According to transition-state theory on optB88-vdW//r²SCAN+rVV10, the reaction Ru(tmm)(CO)3 → Ru(tmm)(CO)2* + CO* (Ru(tmm)(CO)3 = tricarbonyl(trimethylenemethane)ruthenium) at a full inhibitor layer of benzaldehyde (bound by benzaldehyde → C7H5O* + ½ H2; 2.5 per nm²) on bare Ru(0001) slab (at a gas pressure of 10 Pa, in a 1.57 nm² simulation cell) (remark: not checked against measurements; from a constrained structure, not a true saddle; other bonds change too; the inhibitors move aside, over an unknown barrier; the top may be a constrained point on the way into the layer; with estimated vibrations) has a common logarithm of the forward reaction rate coefficient (per second, from the adsorbed state) at 250 °C of -13.0. According to transition-state theory on rev-vdW-DF2//r²SCAN+rVV10, the reaction Mo(CO)6 → Mo(CO)5* + CO at a full inhibitor layer of 1,2,4-triazole (bound by triazole + OH* → C2H2N3* + H2O; 3.4 per nm²) on amorphous SiO₂ with 4.1 OH/nm² (at a gas pressure of 10 Pa, in a 1.45 nm² simulation cell) (remark: not checked against measurements; one patch of a glass that a learned potential made; the slab has a lower form; with estimated vibrations) has a common logarithm of the forward reaction rate coefficient (per second, from the adsorbed state) at 250 °C of -5.2. At the transition-state theory on rev-vdW-DF2//r²SCAN+rVV10 level, the reaction SiMe3(OMe) → SiMe3* + OMe* (with further changes of bonds; SiMe3(OMe) = methoxytrimethylsilane) on amorphous HfO₂ with 6.7 OH/nm² (at a gas pressure of 10 Pa, in a 1.19 nm² simulation cell) (remark: this method missed its lab check on sticking probabilities; a lower path may exist; one patch of a glass that a learned potential made; with estimated vibrations) shows a common logarithm of the forward reaction rate coefficient (per second, from the adsorbed state) at 250 °C of -1.5. According to transition-state theory on optB88-vdW//r²SCAN+rVV10, the reaction Hf(NMe2)4 → Hf(NMe2)3* + NMe2* (Hf(NMe2)4 = tetrakis(dimethylamido)hafnium) at a full inhibitor layer of butylamine (bound by BuNH2 → C4H10N* + ½ H2; 6.1 per nm²), less one molecule per cell, on bare Cu(111) (1.48 nm² cell, gas at 10 Pa) (remark: not checked against measurements; a surface atom is drawn up, over an unknown barrier; from a constrained structure, not a true saddle; the inhibitors move aside, over an unknown barrier; with estimated vibrations) has a common logarithm of the forward reaction rate coefficient (per second, from the adsorbed state) at 250 °C of -25.2. According to transition-state theory on optB88-vdW//r²SCAN+rVV10, the reaction [C5H4N]* + Ru(tmm)(CO)3 → [C5H4N]Ru(tmm)(CO)2* + CO (Ru(tmm)(CO)3 = tricarbonyl(trimethylenemethane)ruthenium) at a full inhibitor layer of pyridine (bound by pyridine → C5H4N* + H*; 3.8 per nm²), less one molecule per cell, on pristine C54-TiSi₂(001) (at a gas pressure of 10 Pa, in a 1.57 nm² simulation cell) (remark: not checked against measurements; a structure isn't fully relaxed; an upper limit; from a constrained structure, not a true saddle; the slab has a lower form; the true top may be higher; with estimated vibrations) has a common logarithm of the forward reaction rate coefficient (per second, from the adsorbed state) at 250 °C of -12.4. According to transition-state theory on rev-vdW-DF2//r²SCAN+rVV10, the reaction O-H* + HfCp2Cl2 → O-Hf(C5H5)Cl2* + CpH (HfCp2Cl2 = dichlorobis(cyclopentadienyl)hafnium) on TiN(111), with a full layer of O in the places of the next N, and H on one O in three (0.93 nm² cell, gas at 10 Pa) (remark: this method missed its lab check on sticking probabilities; a structure isn't fully relaxed; the path was followed in a higher electronic state; with estimated vibrations) has a common logarithm of the forward reaction rate coefficient (per second, from the adsorbed state) at 250 °C of -4.4. According to transition-state theory on ωB97M-V//r²SCAN+rVV10, the reaction N-H* + ZrCp(NMe2)3 → N-Zr(NMe2)3* + CpH (ZrCp(NMe2)3 = (cyclopentadienyl)tris(dimethylamido)zirconium) on amorphous Si₃N₄ film surface with NH₂ and NH site densities of 4.3 and 4.3 nm⁻², respectively (at a gas pressure of 10 Pa, in a 1.16 nm² simulation cell) (remark: r2SCAN+rVV10 missed its lab check on sticking probabilities; its edge-sharing tetrahedra may be unusually reactive; one patch of a glass that a learned potential made; the slab has a lower form; with estimated vibrations) has a common logarithm of the forward reaction rate coefficient (per second, from the adsorbed state) at 250 °C of -5.2. According to transition-state theory on ωB97M-V//r²SCAN+rVV10, the reaction MoO2Br2 → MoO2Br* + Br* on amorphous TiO₂ with 4.1 OH/nm² (at a gas pressure of 10 Pa, in a 1.46 nm² simulation cell) (remark: r2SCAN+rVV10 missed its lab check on sticking probabilities; one patch of a glass that a learned potential made; the saddle may be that of another motion; with estimated vibrations) has a common logarithm of the forward reaction rate coefficient (per second, from the adsorbed state) at 250 °C of 10.5.